KLaFeTaO6 (P4mm) was studied in PBEsol (remark: not the ground state), where its energy of formation equals -2.56 eV/atom.